Calculated properties

Compound & Space group & Case & Method & Result \\
\hline
CdMg6Se3Te4 & R3m & - & r²SCAN & density ρ 3.900 g/cm³; mean nearest-neighbour distance 2.673 Å; length of lattice vector a 4.420 Å; c-axis length 75.92 Å; average Mg-site bond length (4 nearest neighbors) 2.697 Å \\
alpha-tin & Fd$\bar{3}$m, No. 227 & ε = +1.6% along [001], all other strain components zero & GFN1-xTB (tight binding) & lowest zone-center optical phonon frequency (negative if imaginary) 209.9 cm-1 \\